Calculated properties

- gas-phase dissociation SiF3(OSiMe3) → SiF3 + OSiMe3: ωB97M-V//ωB97X-D3(BJ) (remark: not checked against measurements) bond dissociation energy at 0 K 6.30 eV
- c-CH2CH2CHCHCH/Ru(10-15): rev-vdW-DF2 net Bader charge on the adsorbate -0.25 e, work function change on adsorption (one adsorbate per 1.35 nm²) -0.43 eV, highest harmonic wavenumber of the adsorbate 3092 cm-1
- an isolated pair of neutral Rb and Tl atoms, lowest electronic state found, head-on collision, by centre-of-mass energy: scalar-relativistic MP2 (remark: not checked against measurements; lacks spin-orbit coupling, which matters here) distance of closest approach (at 1 eV) 2.537 Å, distance of closest approach (at 3 eV) 2.253 Å, distance of closest approach (at 10 eV) 1.898 Å, distance of closest approach (at 30 eV) 1.570 Å, distance of closest approach (at 100 eV) 1.240 Å
- bare RuAl (110) substrate, F atom (bonded to Mo, and to Ru of the surface) of intact adsorbed MoF6, areal coverage of 1.00 per square nanometer: r2SCAN ΔSCF on r2SCAN+rVV10 geometries (remark: not checked against measurements; partly dissociated, with a bond stretched by over 18%; at best metastable, as a reacted form is lower) core-level F 1s binding-energy shift (relative to F bonded to Mo in gaseous MoF6, after adding the adsorbate-free surface's work function) -4.11 eV, initial-state part of the F 1s shift (relative to F bonded to Mo in gaseous MoF6, after adding the adsorbate-free surface's work function) -1.27 eV, final-state (screening) part of the F 1s shift (relative to F bonded to Mo in gaseous MoF6, after adding the adsorbate-free surface's work function) -2.84 eV
- wurtzite AlN with Be on 4.17% of the cation sites and Si on 4.17% of the cation sites, stress-free, one quasi-random Al44Be2Si2N48 cell, single domain: HSE06 (remark: not checked against measurements) piezoelectric constant e33 1.49 C/m², piezoelectric constant e31 -0.57 C/m², piezoelectric constant e15 -0.29 C/m², piezoelectric constant e31,f of a clamped film -0.99 C/m²
- clean Co(0001) surface versus an a-HfO2 surface with 6.7 OH groups per nm², initial uptake of tetrakis(dimethylamido)hafnium after the inhibitor (dimethylamino)trimethylsilane (100 Pa; a layer with a one-molecule gap in each cell wherever it stays), gas-phase precursor at a pressure of 10 Pa: transition-state theory on r2SCAN+rVV10 (no better than guessing on published processes) (remark: this method missed its lab check on sticking probabilities; first steps on ideal surfaces, not a film's selectivity; one patch of a glass that a learned potential made; the limits are for a further step that takes 1 s or no time; this approach missed its lab check on selectivity; uptake on Co(0001) may be too high; uptake on HfO2 is rough) lower limit of log10 of the uptake rate on Co(0001) over that on HfO2 (250 °C) -4.9, upper limit of log10 of the uptake rate on Co(0001) over that on HfO2 (250 °C) 0.0
- a free-standing (110) film of 4 cation layers cut from monoclinic (P21/c) HfO2, bare: r2SCAN+rVV10 (remark: this method missed its lab check) change from the bulk in the spacing between cation layers 1 and 2 (counted from the surface, mean of both faces) -21.4 %, change from the bulk in the spacing between cation layers 2 and 3 (counted from the surface, mean of both faces) 14.4 %
- gas-phase dissociative electron attachment e⁻ + Si(iPr)Cl3 → Si(iPr)Cl2 + Cl⁻: r2SCAN-D4//ωB97X-D3(BJ) (remark: not checked against measurements) thermochemical threshold energy at 0 K 1.11 eV
- interstitial H near the interface of Hf0.5Zr0.5O2/SiO2 on Si(001), 4.8 Å into the amorphous Hf0.5Zr0.5O2 from interface 2, the first interface of SiO2 with Hf0.5Zr0.5O2, bonded to 1 O at charge +1, bonded to 1 Hf + 2 Zr at charge -1: HISS (remark: one site in one model; the H stays a proton, with its electrons on the stack's own atoms; the same calculation in HSE06 missed its lab check) effective correlation energy U (charge 0) -2.03 eV
- C6H6* on Ni(111): detailed balance with unit sticking on optB88-vdW//rev-vdW-DF2 (remark: the same calculation in rev-vdW-DF2 missed its lab check on binding energies) log10 of the desorption rate constant in s⁻¹ (200 °C) -0.4, log10 of the desorption rate constant in s⁻¹ (300 °C) 2.6, log10 of the desorption rate constant in s⁻¹ (400 °C) 4.7
- gas-phase dissociation WF5(OtBu)⁻ → WF4(OtBu) + F⁻: ωB97M-V//ωB97X-D3(BJ) (remark: not checked against measurements) dissociation energy at 0 K 4.07 eV
- SiHF3 adsorbed on Mo(111): detailed balance with unit sticking on optB88-vdW//rev-vdW-DF2 (remark: the same calculation in rev-vdW-DF2 missed its lab check on binding energies; some starts fell apart, so it may be short-lived) log10 of the desorption rate constant in s⁻¹ (200 °C) 11.6, log10 of the desorption rate constant in s⁻¹ (300 °C) 12.1, log10 of the desorption rate constant in s⁻¹ (400 °C) 12.5